Calculated properties

* H-passivated Ge(001)-(2×1), reaction H* + H* → H2(g) (recombinative desorption) at neighbouring atoms of two dimers in one row (Ge-H and Sn-H), in-plane supercell area 2.56 nm²: r2SCAN+rVV10 zero-point correction to the activation barrier -0.09 eV, zero-point correction to the reaction energy (to the separated products) -0.11 eV
* initially bare Ru(10-10), after adsorbing 4.4 Cl per nm², removal of one surface atom as Ru(g), 0.92 nm² cell: rev-vdW-DF2//r2SCAN+rVV10 (remark: not checked against measurements; an upper bound; its electronic state is in doubt; r2SCAN+rVV10's magnetism here may be an artefact) removal energy (at the easiest site found, with any ligands taken from the surface) 8.26 eV
* hydroxylated w-ZnO(0001) with a bridging OH coverage of 5.6 nm⁻², Cl atom (bonded to Zn of the surface; accepting an H bond from O) of reacted SiHCl3 (split into Cl2HSi (on O) and Cl (on Zn)), adsorbate coverage of 0.92 per nm²: r2SCAN ΔSCF on r2SCAN+rVV10 geometries (remark: not checked against measurements; the slab has an unscreened polarization field; other products may be lower) core-level Cl 2p3/2 binding-energy shift (relative to Cl bonded to Si in gaseous SiHCl3) -5.32 eV, initial-state part of the Cl 2p3/2 shift (relative to Cl bonded to Si in gaseous SiHCl3) -3.59 eV, final-state (screening) part of the Cl 2p3/2 shift (relative to Cl bonded to Si in gaseous SiHCl3) -1.73 eV
* AB-type thermal ALD of Mo on Mo(111) (A = bis(ethylbenzene)molybdenum, B = H2), doses: 10 Pa for 2 s then 100 Pa for 10 s, with 5 s purges, PhEt: ethylbenzene: a mean-field microkinetic model on optB88-vdW//rev-vdW-DF2 (worse than guessing on published processes) (remark: this model missed its lab check; the precursor already loosens a ligand as it lands; the model has no sink for the precursor's carbon, so any that stays limits growth; unlimited, CVD-like growth from an endless supply of gas, with solid MoC favoured) net Mo growth per cycle (200 °C) 0.28 atoms/nm²
* clean Au(111) surface after uptake of 10.3 Cl atoms/nm², 0.87 nm² slab cell: r2SCAN+rVV10 (remark: a rebuilt layer, which a real surface needn't reach; from a provisional projection) mean ICOHP of the intact back bonds to Au before the modification (surface Au bonded to 1 Cl of the added atoms) -0.67 eV, mean ICOHP of the intact back bonds to Au after the modification (surface Au bonded to 1 Cl of the added atoms) -0.67 eV
* α-Al2O3 (0001) (hydroxylated, bridging OH: 15.3 nm⁻²), Br atom (in Br5Ta; bonded to Ta; accepting 2 H bonds from O; one of 5 alike) of reacted TaBr5 (turned into Br5HOTa (with OH from the slab, with no bond to the surface)), adsorbate coverage of 0.73 per nm²: r2SCAN ΔSCF on r2SCAN+rVV10 geometries (remark: its lab check passed, but had no case like this; other products may be lower) core-level Br 3d5/2 binding energy (from the vacuum level of the adsorbate-free surface, calibrated to one measured line) 73.03 eV
* hydroxylated bixbyite Y2O3(111), with 3.1 bridging OH per nm², surface Y atom (bonded to 6 O, and to Cl of the adsorbate; 1.4 Å below the adsorbate-free surface's top heavy atom) beside the adsorbed product of the step O-H* + TiCl4 → O-TiCl3* + HCl, coverage 0.52 per nm²: r2SCAN+rVV10 (remark: the product may have lower forms) shortest bond length Y-O 2.23 Å, longest bond length Y-O 2.58 Å, bond length Y-Cl (to the adsorbate) 2.98 Å
* cubic RuSi (ruthenium monosilicide) (Pm-3m), tensile axis ∥ [210], all other σij = 0: DFT (r2SCAN) (remark: past the first instability in r2SCAN) stiffness of the softest long-wavelength acoustic wave (at 7.5% tensile strain) 52.4 GPa, stiffness of the softest long-wavelength acoustic wave (at 10% tensile strain) 40.4 GPa, stiffness of the softest long-wavelength acoustic wave (at 15% tensile strain) 22.2 GPa
* InN (indium mononitride), Fe interstitial (Fe_i), +2 charge state with 4 unpaired e⁻: DFT (r2SCAN) on-site force constant of Fe (softest direction) 8.2 eV/Å², on-site force constant of Fe (intermediate direction) 15.8 eV/Å², on-site force constant of Fe (stiffest direction) 15.8 eV/Å²
* SiF3–OSiH3 + H2O (aqueous Si–O cleavage, SiO2 cluster model), +2 explicit H2O, pure H2O, associative: ωB97M-V/SMD//B3LYP-D4 (remark: this method missed its lab check; the change with temperature is unreliable) Gibbs energy barrier at 80 °C (largest rise from the reactants or any minimum reached first) 41.4 kJ/mol, log10 of the Eyring rate per bond in s⁻¹ (80 °C, in pure water) 6.7, Gibbs energy barrier at 160 °C (largest rise from the reactants or any minimum reached first) 55.5 kJ/mol, log10 of the Eyring rate per bond in s⁻¹ (160 °C, in pure water) 6.3
* bare MgO(100), ordered monolayer of the alcohol C18H38O (R-OH → RO* + H*, R = octadecyl, H* on a surface anion), 3.79 molecules per nm², 1 per cell: optB88-vdW on rev-vdW-DF2 geometries (remark: not checked against measurements; protons moved, so the layer isn't quite the equation's product) reaction energy per molecule (from the uncoated surface and the gas, negative if favourable) -2.80 eV
* fluorinated (001)-oriented m-HfO2 slab with 7.6 bridge-bonded F atoms per nm², surface Hf atom (bonded to 4 O and 2 F, and to O of the adsorbate; 1.1 Å below the adsorbate-free surface's top heavy atom; one of 2 alike) beside intact adsorbed Mo(CO)6, adsorbate coverage of 0.95 per nm²: PBEsol ΔSCF on r2SCAN+rVV10 geometries (remark: its lab check passed, but had no case like this; one of several forms of this termination; the surface is metastable, as it has a lower form; less sure for a transition metal in a compound) core-level Hf 4f7/2 binding-energy shift (relative to the substrate's own line) 0.15 eV